First-principles data

| Compound | Symmetry | Case | expt. | Method | Formation energy from the elements [eV per atom] |
|---|---|---|---|---|---|
| strontium zinc oxide | P4/mmm | - | - | r2SCAN | -2.16 |
| La4Ni2O9 | P42/nnm | - | - | r2SCAN | -2.79 |
| Er7Os4Ag3 | P4/mmm | - | - | r2SCAN | -0.39 |
| Ca3Sn2As2Se2 | P-3m1 | - | - | r2SCAN | -1.37 |
| mercuric telluride | F-43m | - | formation enthalpy -33.89 kJ/mol | r2SCAN+rVV10 | -0.16 |
| Cu3As | P63cm | - | Cu3As (phase not stated): formation enthalpy -2.8 kcal/mol (298 K) | r2SCAN+rVV10 | 0.06 |
| Ir2Zn2B | Immm | - | - | r2SCAN | -0.33 |
| Bi2Al4O9 | Pbam | - | - | PBEsol | -2.49 |
| NiMoN2 | P-6m2 | - | - | r2SCAN | -0.15 |
| NaAgSnTe2 | Pnma | - | - | r2SCAN+rVV10 | -0.49 |
| Y5GaS4 | I4/m | - | - | r2SCAN | -2.00 |
| Tl2OsO5 | Pnma | - | - | r2SCAN | -0.97 |
| Tl2NbV5O16 | P21/m | - | - | r2SCAN | -2.38 |
| zinc-blende beryllium telluride | - | - | - | r2SCAN+rVV10 | -0.46 |
| RaSi5PN9 | Pmn21 | - | - | r2SCAN | -1.20 |
| Ga4Sb3As | P-43m | - | - | r2SCAN+rVV10 | -0.24 |
| Cu3S4 | P63/m | - | - | r2SCAN | 0.04 |
| Ni8Be8H | P4/mmm | - | - | r2SCAN | -0.39 |
| AlZr2O4(AsO4) | I-4 | - | - | r2SCAN | -2.93 |
| Cs2Ge2Se5 | I-42m | - | - | r2SCAN+rVV10 | -0.82 |
| LiSi8As3 | P21/m | - | - | r2SCAN | -0.13 |
| Cs4AsO3 | R-3m | - | - | r2SCAN+rVV10 | -1.48 |
| BaAl2HfO6 | P-1 | - | - | r2SCAN | -3.47 |
| Mn2Pd3Pb | P4/nmm | - | - | r2SCAN | -0.39 |
| NbMo2O8F | P21/m | - | - | r2SCAN+rVV10 | -2.39 |
| NaMg2GaTe4 | I-42m | - | - | r2SCAN+rVV10 | -0.84 |
| CuAl5S8 | P-3m1 | no spin | - | r2SCAN+rVV10 | -1.19 |
| Bi5Sb3O16 | P-1 | - | - | HSE06 | -1.23 |
| K2Ba2Te3 | P213 | - | - | r2SCAN+rVV10 | -1.71 |
| Hg(NO3)2 | Pa-3 | - | - | r2SCAN+D4 | -0.35 |
| Ba5V3O12F | P63/m | - | - | r2SCAN | -3.23 |
| Ir9CdSn8Bi2 | P-3m1 | - | - | r2SCAN | -0.16 |